DFT results

MgScNiCu [F-43m, #216], V_Cu^{0}, 32-atom supercell, elemental reference states by r2SCAN meta-GGA => E_form 0.7 eV
LaPd7As2 [I4/mmm], (100) surface, 8.3 Å film by r2SCAN meta-GGA => specific surface energy 1.1 J m⁻²
W3VS5Se3 [P3m1, #156], S_Se^{0} (site 3 of 3), 36-atom supercell, elemental reference states by r2SCAN meta-GGA (remark: doubtful: it includes the strain energy of another functional's geometry) => E_form -0.6 eV
WIrO4 [Cmmm], Cr substituting for W, 1 in 4 by GGA-PBEsol => cell length a 6.469 Å, unit-cell parameter b 6.574 Å, cell length c 3.047 Å, mean distance between the dopant and its 6 nearest neighbours 1.977 Å, relative change in mean atomic volume -1.761 %